Calculated properties

crystal; symmetry; system; theory; remark; result; lab value
monoclinic TaSnTiS6; #8; 2D form, layer count 1; r²SCAN+D3(BJ); -; work function 5.67 eV; -
Al4NP2As; Cm; -; PBE0; -; "theoretical widest gap near the Fermi level 1.604 eV; theoretical gap between filled and empty levels 1.604 eV"; -
Ti3AlN2; P63/mmc; neutral Al vacancy, 48-atom cell, from the pure elements; DFT-r2SCAN; -; defect formation energy 3.50 eV; -
monoclinic As2O3; #5; 2D form, 4L; rev-vdW-DF2; -; ionization potential 5.99 eV; -
orthorhombic AlNiRuTi; #47; Au_{Ru}, 1/8 substitution; OFR2; -; density of states within about 0.4 eV of the Fermi level 0.705 states/eV per atom; -
cubic NiMo3; #223; -; DFT-PBEsol; -; "Poisson's ratio (Hill average) 0.313; longitudinal speed of sound in a polycrystal 6.436 km/s; transverse speed of sound in a polycrystal 3.357 km/s; elastic Debye temperature 463.1 K"; -
orthorhombic Ag2SrGeS4; #23; (001) slab, slab thickness = 7.6 Å; DFT-HSE06; -; theoretical smallest direct gap 2.632 eV; -
ScRhAu2; I-4m2; (100) surface, 4.0 Å film; PET-OMat-S (machine-learned potential); -; surface energy 1.29 J/m²; -
monoclinic AgLaCaTe3; #11; (010) slab, slab thickness = 8.7 Å; DFT (LDA); -; ionization potential 5.03 eV; -
orthorhombic Bi2Te3; #62; 2D form, layer count 1; DFT (LDA); doubtful; mean electron mass 0.11 electron masses; -
monoclinic Zn2HgCdS4; #6; Cu_{Cd}, 1/4 substitution; DFT-r2SCAN; -; "net spin moment of the cell 0.991 μB; largest spin moment on one atom 0.364 μB"; -
trigonal NiPd; #156; -; DFT-HSE06; doubtful: the run may have ended in a false, metastable or unconverged electronic or spin state; "density of states within about 0.2 eV of the Fermi level 0.352 states/eV per atom; spin polarisation near the Fermi level -37.51 %; largest spin moment on one atom 1.198 μB"; -
tetragonal NiLaSrO4; #107; Cd_{Ni}, 1/5 substitution; DFT-r2SCAN; doubtful: two programs disagree under PBEsol; substitution energy 1.52 eV; -
orthorhombic PdHfSb; #62; (010) slab, slab thickness = 6.5 Å; DFT-PBEsol; -; surface energy 1.28 J/m²; -
monoclinic Ga2In3As4Sb; #8; neutral F_{i}, 30-atom host supercell; DFT-HSE06; -; "theoretical widest gap near the Fermi level 0.228 eV; theoretical gap between filled and empty levels 0.000 eV"; -
trigonal ScRbGeCl6; #149; -; PET-OMat-S+D3(BJ) (machine-learned potential); -; energy of formation -1.95 eV per atom; -
tetragonal Hf4ScN4; #87; (001) slab, slab thickness = 6.7 Å; BLYP; -; work function 1.76 eV; -
tetragonal Mo5W2Ta; #139; neutral Mo_{W}, 32-atom host supercell; rev-vdW-DF2; -; density of states within about 0.4 eV of the Fermi level 0.500 states/eV per atom; -
MgW4Ir5; P4/mmm; (110) surface, 7.9 Å film; DFT-HSE06; doubtful: it includes the strain energy of another functional's geometry; surface energy 3.38 J/m²; -
rhombohedral La4AsTe3; #166; neutral V_{Te} (site 1 of 2), 32-site supercell, all Δμ = 0 relative to the elemental phases; PET-OMAD-S (machine-learned potential); -; defect formation energy 2.86 eV; -
tetragonal PtMg2; #140; Tl_{Mg}, 1/16 substitution; DFT-PBEsol; -; substitution energy 0.80 eV; -
trigonal SnCs2Cl6; #164; (10-10) slab, slab thickness = 6.2 Å; HISS; -; ionization potential 7.74 eV; -
beta-MoGe2; I4/mmm; Fe substituting for Ge, 1 in 18; DFT (LDA); -; "density of states within about 0.4 eV of the Fermi level 0.416 states/eV per atom; spin polarisation near the Fermi level -13.16 %; net spin moment of the cell 3.977 μB; largest spin moment on one atom 2.818 μB"; -
trigonal AlAgS2; #156; Co_{Ag}, with 25% cobalt; DFT-HSE06; -; "theoretical widest gap near the Fermi level 1.736 eV; theoretical gap between filled and empty levels 1.736 eV; net spin moment of the cell 2 μB; largest spin moment on one atom 1.906 μB"; undoped AlAgS2 (chalcopyrite, I-42d): band gap = 3.13 eV
tetragonal InPt3Sr2Ge4; #115; -; HSE12; -; density of states within about 0.4 eV of the Fermi level 0.313 states/eV per atom; -
tetragonal Ti2ZrScP2; #107; -; DFT (LDA); -; density of states within about 0.4 eV of the Fermi level 0.747 states/eV per atom; -
tetragonal Al4CuPt3Ca2; #115; neutral V_{Pt} (4-fold site), 30-site supercell, all Δμ = 0 relative to the elemental phases; r²SCAN+SOC; doubtful: it includes the strain energy of another functional's geometry; defect formation energy 2.40 eV; -
tetragonal MoVTa; #129; -; MACE-MPA-0 (machine-learned potential); -; "elastic constant C44 22.29 GPa; Poisson's ratio (Hill average) 0.403; longitudinal speed of sound in a polycrystal 5.148 km/s; transverse speed of sound in a polycrystal 2.075 km/s; elastic Debye temperature 278.0 K"; -
monoclinic Sn3Pb3SeTe5; #10; neutral V_{Pb} (next to 2 Se and 4 Te), 24-site supercell, all Δμ = 0 relative to the elemental phases; DFT-r2SCAN; -; defect formation energy 1.23 eV; -
WMo3STe7; P1; Cl substituting for Te (site 7 of 7), 1 in 28; r²SCAN+rVV10; -; "lattice constant a 3.481 Å; lattice constant b 6.016 Å; lattice constant c 14.49 Å; mean distance from the doped site to its 3 nearest neighbours 2.481 Å; change in volume per atom -1.011 %"; -
rhombohedral ZnCuPdLa; #160; In_{Zn}, 1/8 substitution; PET-OMAD-S (machine-learned potential); -; substitution energy -0.14 eV; -
rhombohedral SnPb3O6; #148; -; DFT (LDA); -; mean electron mass 1.70 electron masses; -